Simulation summary

Crystal & Symmetry & System & observed & Method & Remark & Surface energy [J/m²] \\
\hline
Hf2MnIr & P4/mmm & (110) surface, 6.7 Å film & - & DFT-HSE06 & doubtful: it includes the strain energy of another functional's geometry & 1.47 \\
Zr2Ti2N3 (zirconium titanium nitride) & C2/m & (110) slab, 9.0 Å film & - & DFT-PBEsol & - & 2.69 \\
HfPdZn4 & P4/mmm & (101) surface, 11.5 Å film & - & HISS & doubtful: it includes the strain energy of another functional's geometry & 1.58 \\
K2HgSeTe & P21/m & (100) slab, 15.9 Å film & - & HISS+SOC & doubtful: it includes the strain energy of another functional's geometry & 0.10 \\
La3Pt4Ge2 & C2/m & (001) surface, 16.5 Å film & - & BEEF-vdW & doubtful: it includes the strain energy of another functional's geometry & 0.86 \\
In2SeS & Pmn21 & (110) surface, 7.6 Å film & - & vdW-DF3-opt1 & doubtful: it includes the strain energy of another functional's geometry & 0.60 \\
intermetallic Au5Ag6Sn & Immm & (001) slab, 6.1 Å film & - & DFT-r2SCAN & - & 1.07 \\
stishovite (silicon dioxide) & - & (001) slab, 9.4 Å film & SiO2 (phase not stated): mean surface energy = 0.307 J/m² (silica) & BKS (force field) & - & 4.34 \\
TiNbO4 (titanium niobium oxide) & Pmma & (100) slab, 3.9 Å film & - & DFT-HSE06 & doubtful: it includes the strain energy of another functional's geometry & 0.41 \\
Sc3Rh4Zn & R-3m & (10-10) surface, 5.1 Å film & - & HISS & doubtful: it includes the strain energy of another functional's geometry & 2.08 \\
intermetallic MgTbNi & Cmcm & (001) slab, 3.9 Å film & - & SevenNet-0 (machine-learned potential) & - & 0.90 \\
tristrontium aluminate (Sr3Al2O6) & I4/mmm & (101) slab, 11.0 Å film & - & PBEsol+D3(BJ) & doubtful: it includes the strain energy of another functional's geometry & 1.40 \\
Na2CdSTe & P3m1 & (11-20) slab, 6.8 Å film & - & DFT-r2SCAN & - & 0.41 \\
intermetallic Ca3Mg4 & I4/mmm & (001) slab, 14.7 Å film & - & MEAM (force field) & - & 0.45 \\
Mn2Ag2AlS6 (manganese silver aluminum sulfide) & C2/m & (010) slab, 5.1 Å film & - & DFT-PBEsol & - & 0.65 \\
monoclinic zinc molybdenum oxide & - & (001) slab, 9.7 Å film & - & DFT-r2SCAN & - & 0.83 \\
MgNi2In & P63/mmc & (10-10) surface, 7.4 Å film & - & DFT-r2SCAN & - & 1.74 \\
CaIrPtSi2 & P4/nmm & (100) surface, 4.1 Å film & - & DFT-PBEsol & - & 1.60 \\
intermetallic TaNiAl2 & P4/mmm & (110) slab, 10.0 Å film & - & vdW-DF-C09 & doubtful: it includes the strain energy of another functional's geometry & 2.32 \\
YSc5P6 (yttrium scandium phosphide) & C2/m & (010) slab, 5.6 Å film & - & vdW-DF & doubtful: it includes the strain energy of another functional's geometry & 1.67 \\
intermetallic CoAl5 & P-3m1 & (10-10) slab, 9.7 Å film & - & DFT-HSE06 & doubtful: it includes the strain energy of another functional's geometry & 1.00 \\
intermetallic V2Pd5 & C2/c & (100) slab, 12.1 Å film & - & SevenNet-0 (machine-learned potential) & - & 1.47 \\
intermetallic Nb5W2 & I4/mmm & (100) slab, 4.8 Å film & - & DFT-PBEsol & - & 3.03 \\
Cd2SSe & I41/amd & (110) slab, 7.8 Å film & - & DFT (LDA) & doubtful: it includes the strain energy of another functional's geometry & 0.68 \\
intermetallic IrAu8 & I4/mmm & (110) slab, 6.1 Å film & - & DFT (LDA) & doubtful: it includes the strain energy of another functional's geometry & 1.76 \\
Cu2ZnCl4 (copper zinc chloride) & I-42m & (101) slab, 4.7 Å film & - & DFT-HSE06 & - & 0.07 \\
Pb2HgS3 (lead mercury sulfide) & C2/m & (100) slab, 6.0 Å film & - & DFT-PBEsol & - & 0.55 \\
intermetallic RhZn8 & I4/mmm & (110) slab, 11.5 Å film & - & DFT-PBEsol & - & 1.25 \\
bismuth oxysulphide (Bi2O2S) & Pnnm & (100) slab, 5.7 Å film & - & DFT (LDA) & doubtful: it includes the strain energy of another functional's geometry & 0.73 \\
LaZrNi2Ge2 (lanthanum zirconium nickel germanide) & P-3m1 & (11-20) slab, 4.2 Å film & - & vdW-DF-C09 & doubtful: it includes the strain energy of another functional's geometry & 1.90 \\
Zr2VN2 (zirconium vanadium nitride) & C2/m & (001) slab, 11.0 Å film & - & MACE-MPA-0 (machine-learned potential) & - & 1.85 \\
Cr3C (chromium carbide) & Pnma & (001) slab, 8.9 Å film & - & MACE-MPA-0 (machine-learned potential) & - & 3.28 \\